Relaxed structures from a DFT study of C on N's site next to C on N's site in AlN (P63mc)

They can include metastable forms, forms that only their symmetry keeps from distorting, and reference structures, such as a clean host or a free molecule. Many lattices were held, and may come from another functional. Learned potentials proposed many of the starting structures, and made any amorphous part.

A supercell with the defect (36 Al, 2 C and 34 N atoms, charge +3, net moment 1 μB), relaxed in r2SCAN:
72
Lattice="-7.7678 -2.6908 -4.9789 7.7678 2.6908 -4.9789 4.6607 -8.0725 4.9789" pbc="T T T"
N -1.562 -0.912 -8.052
N 1.54 -0.902 -8.054
Al -0.012 -1.791 -7.454
N 1.506 -4.493 -5.567
N 4.669 -4.482 -5.612
N -3.087 -1.853 -5.56
N 3.068 -1.806 -5.564
N 4.67 0.914 -5.556
N -0.028 -1.845 -5.544
Al 1.557 -6.295 -5.009
Al 4.667 -6.314 -5.022
Al 3.089 -3.585 -5.004
Al -1.562 -0.912 -4.967
Al 1.532 -0.895 -4.975
Al 4.556 -0.848 -5.006
Al 6.217 1.812 -4.965
Al -3.216 -3.54 -4.804
Al 0.107 -3.535 -4.804
C -1.554 -5.026 -4.459
C -1.549 -5.94 -3.47
N -4.653 -6.262 -3.084
N 1.549 -6.256 -3.106
N 4.65 -6.316 -3.142
N 3.086 -3.574 -3.123
Al 6.213 -1.768 -3.143
N -1.552 -0.875 -3.074
N 1.576 -0.869 -3.082
N 4.628 -0.887 -3.099
N 7.795 -0.879 -3.097
N 6.211 -3.618 -2.963
N -3.159 -3.504 -2.934
N 0.047 -3.489 -2.933
Al 4.552 -4.559 -2.591
Al 7.873 -4.533 -2.592
Al -3.183 -7.212 -2.513
Al 0.089 -7.205 -2.513
Al 3.11 -7.2 -2.511
Al 6.211 -7.18 -2.517
Al -4.704 -4.475 -2.456
Al 1.576 -4.475 -2.465
Al 3.106 -1.794 -2.483
Al 9.309 -1.795 -2.494
Al -3.124 -1.707 -2.454
Al 4.672 0.885 -2.484
Al 0.026 -1.688 -2.447
Al -1.553 -4.236 -2.338
N 4.57 -4.589 -0.712
N 7.857 -4.575 -0.712
Al 6.211 -3.858 -0.666
N -1.54 -9.87 -0.619
N -0.005 -7.171 -0.634
N 3.092 -7.214 -0.617
N 6.212 -7.185 -0.613
N 1.58 -4.483 -0.592
N 10.876 -4.476 -0.616
N 0.012 -1.75 -0.572
N 3.149 -1.805 -0.569
N -1.552 -4.476 -0.397
Al 0.003 -8.994 -0.042
Al -1.552 -6.354 -0.027
Al 1.581 -6.271 -0.034
Al 4.641 -6.335 -0.035
Al 7.77 -6.309 -0.01
Al 3.131 -3.604 -0.008
Al 0.102 -3.518 -0.026
Al 1.561 -0.88 0.014
N -0.008 -8.976 1.835
N 1.583 -6.254 1.852
N 4.681 -6.261 1.865
N 7.774 -6.262 1.888
Al 3.118 -7.161 2.472
Al 6.228 -7.163 2.473

A supercell with the defect (36 Al, 2 C and 34 N atoms, charge +3, net moment 1 μB), relaxed in HSE06:
72
Lattice="-7.7678 -2.6908 -4.9789 7.7678 2.6908 -4.9789 4.6607 -8.0725 4.9789" pbc="T T T"
N -1.562 -0.912 -8.051
N 1.541 -0.903 -8.053
Al -0.012 -1.79 -7.454
N 1.505 -4.493 -5.567
N 4.67 -4.482 -5.611
N -3.087 -1.852 -5.561
N 3.068 -1.807 -5.563
N 4.671 0.912 -5.554
N -0.028 -1.843 -5.544
Al 1.555 -6.294 -5.008
Al 4.667 -6.315 -5.022
Al 3.089 -3.586 -5.004
Al -1.563 -0.912 -4.967
Al 1.533 -0.894 -4.975
Al 4.557 -0.849 -5.004
Al 6.216 1.812 -4.965
Al -3.221 -3.536 -4.802
Al 0.111 -3.53 -4.801
C -1.553 -5.029 -4.475
C -1.55 -5.923 -3.484
N -4.653 -6.263 -3.083
N 1.549 -6.256 -3.105
N 4.651 -6.317 -3.143
N 3.085 -3.574 -3.123
Al 6.213 -1.769 -3.134
N -1.553 -0.875 -3.073
N 1.576 -0.869 -3.082
N 4.629 -0.889 -3.097
N 7.793 -0.88 -3.095
N 6.211 -3.618 -2.962
N -3.159 -3.503 -2.934
N 0.047 -3.488 -2.933
Al 4.55 -4.561 -2.593
Al 7.875 -4.534 -2.595
Al -3.19 -7.217 -2.509
Al 0.097 -7.211 -2.508
Al 3.111 -7.2 -2.511
Al 6.212 -7.18 -2.517
Al -4.703 -4.474 -2.455
Al 1.575 -4.474 -2.464
Al 3.105 -1.794 -2.482
Al 9.308 -1.794 -2.493
Al -3.124 -1.707 -2.453
Al 4.673 0.883 -2.484
Al 0.026 -1.687 -2.446
Al -1.553 -4.228 -2.333
N 4.569 -4.592 -0.713
N 7.859 -4.579 -0.714
Al 6.211 -3.869 -0.669
N -1.54 -9.87 -0.619
N -0.005 -7.17 -0.634
N 3.091 -7.215 -0.617
N 6.213 -7.185 -0.613
N 1.581 -4.482 -0.59
N 10.875 -4.476 -0.615
N 0.011 -1.75 -0.57
N 3.149 -1.805 -0.568
N -1.551 -4.477 -0.397
Al 0.002 -8.994 -0.042
Al -1.552 -6.352 -0.027
Al 1.583 -6.27 -0.033
Al 4.64 -6.337 -0.035
Al 7.772 -6.311 -0.01
Al 3.132 -3.602 -0.007
Al 0.102 -3.518 -0.024
Al 1.56 -0.881 0.014
N -0.007 -8.977 1.834
N 1.583 -6.254 1.852
N 4.681 -6.262 1.865
N 7.774 -6.262 1.889
Al 3.118 -7.162 2.473
Al 6.228 -7.164 2.473

A supercell with the defect (36 Al, 2 C and 34 N atoms, charge +3, net moment 1 μB), relaxed in PBEsol:
72
Lattice="-7.7678 -2.6908 -4.9789 7.7678 2.6908 -4.9789 4.6607 -8.0725 4.9789" pbc="T T T"
N -1.563 -0.912 -8.053
N 1.541 -0.902 -8.055
Al -0.012 -1.788 -7.454
N 1.501 -4.495 -5.569
N 4.67 -4.482 -5.61
N -3.083 -1.855 -5.562
N 3.067 -1.807 -5.565
N 4.671 0.914 -5.555
N -0.031 -1.846 -5.545
Al 1.555 -6.296 -5.009
Al 4.668 -6.314 -5.028
Al 3.086 -3.588 -5.009
Al -1.562 -0.909 -4.969
Al 1.531 -0.897 -4.977
Al 4.556 -0.849 -5.003
Al 6.217 1.813 -4.967
Al -3.204 -3.546 -4.807
Al 0.095 -3.54 -4.806
C -1.555 -5.028 -4.447
C -1.548 -5.955 -3.462
N -4.648 -6.262 -3.083
N 1.546 -6.255 -3.106
N 4.649 -6.32 -3.146
N 3.082 -3.572 -3.127
Al 6.213 -1.765 -3.119
N -1.552 -0.873 -3.075
N 1.576 -0.871 -3.084
N 4.625 -0.885 -3.093
N 7.799 -0.877 -3.092
N 6.21 -3.62 -2.946
N -3.154 -3.508 -2.931
N 0.041 -3.493 -2.93
Al 4.544 -4.564 -2.596
Al 7.882 -4.537 -2.598
Al -3.162 -7.202 -2.52
Al 0.068 -7.194 -2.52
Al 3.106 -7.2 -2.514
Al 6.211 -7.179 -2.519
Al -4.703 -4.475 -2.459
Al 1.574 -4.475 -2.467
Al 3.103 -1.795 -2.483
Al 9.314 -1.794 -2.494
Al -3.122 -1.707 -2.456
Al 4.669 0.89 -2.485
Al 0.024 -1.688 -2.449
Al -1.553 -4.246 -2.321
N 4.568 -4.586 -0.714
N 7.86 -4.574 -0.715
Al 6.211 -3.843 -0.696
N -1.539 -9.872 -0.623
N -0.006 -7.171 -0.633
N 3.093 -7.213 -0.619
N 6.212 -7.186 -0.615
N 1.58 -4.481 -0.592
N 10.875 -4.476 -0.618
N 0.012 -1.75 -0.571
N 3.152 -1.806 -0.569
N -1.552 -4.478 -0.383
Al 0.005 -8.995 -0.049
Al -1.552 -6.354 -0.016
Al 1.581 -6.271 -0.039
Al 4.642 -6.332 -0.036
Al 7.768 -6.307 -0.01
Al 3.132 -3.604 -0.007
Al 0.101 -3.519 -0.023
Al 1.565 -0.88 0.012
N -0.008 -8.981 1.829
N 1.587 -6.251 1.847
N 4.684 -6.259 1.864
N 7.772 -6.259 1.889
Al 3.121 -7.157 2.47
Al 6.228 -7.164 2.469

A supercell with the defect (36 Al, 2 C and 34 N atoms, charge +3, net moment 1 μB), relaxed in RPBE:
72
Lattice="-7.7678 -2.6908 -4.9789 7.7678 2.6908 -4.9789 4.6607 -8.0725 4.9789" pbc="T T T"
N -1.563 -0.911 -8.053
N 1.541 -0.903 -8.054
Al -0.013 -1.787 -7.453
N 1.5 -4.495 -5.569
N 4.671 -4.48 -5.611
N -3.082 -1.856 -5.563
N 3.068 -1.807 -5.564
N 4.671 0.913 -5.553
N -0.033 -1.848 -5.545
Al 1.555 -6.295 -5.008
Al 4.669 -6.313 -5.029
Al 3.086 -3.588 -5.01
Al -1.563 -0.91 -4.968
Al 1.529 -0.899 -4.977
Al 4.558 -0.851 -5.001
Al 6.217 1.814 -4.967
Al -3.2 -3.548 -4.809
Al 0.091 -3.543 -4.808
C -1.554 -5.025 -4.462
C -1.548 -5.952 -3.47
N -4.647 -6.261 -3.082
N 1.544 -6.254 -3.106
N 4.649 -6.32 -3.147
N 3.082 -3.572 -3.127
Al 6.213 -1.765 -3.106
N -1.552 -0.872 -3.075
N 1.576 -0.871 -3.084
N 4.626 -0.885 -3.087
N 7.797 -0.878 -3.086
N 6.21 -3.619 -2.941
N -3.154 -3.508 -2.932
N 0.041 -3.493 -2.931
Al 4.542 -4.564 -2.596
Al 7.884 -4.538 -2.597
Al -3.158 -7.198 -2.522
Al 0.064 -7.191 -2.522
Al 3.105 -7.199 -2.514
Al 6.211 -7.18 -2.52
Al -4.702 -4.474 -2.458
Al 1.573 -4.474 -2.467
Al 3.102 -1.796 -2.482
Al 9.316 -1.795 -2.494
Al -3.122 -1.707 -2.455
Al 4.669 0.891 -2.485
Al 0.024 -1.688 -2.448
Al -1.553 -4.247 -2.324
N 4.567 -4.587 -0.712
N 7.86 -4.575 -0.712
Al 6.211 -3.845 -0.701
N -1.538 -9.873 -0.622
N -0.008 -7.169 -0.634
N 3.092 -7.214 -0.619
N 6.212 -7.187 -0.616
N 1.579 -4.481 -0.591
N 10.875 -4.474 -0.618
N 0.013 -1.751 -0.57
N 3.155 -1.807 -0.57
N -1.552 -4.48 -0.39
Al 0.006 -8.995 -0.05
Al -1.552 -6.352 -0.015
Al 1.58 -6.271 -0.041
Al 4.642 -6.333 -0.036
Al 7.767 -6.308 -0.01
Al 3.132 -3.603 -0.006
Al 0.098 -3.52 -0.021
Al 1.566 -0.881 0.012
N -0.008 -8.981 1.829
N 1.587 -6.251 1.846
N 4.686 -6.256 1.864
N 7.771 -6.257 1.889
Al 3.123 -7.155 2.47
Al 6.228 -7.164 2.47
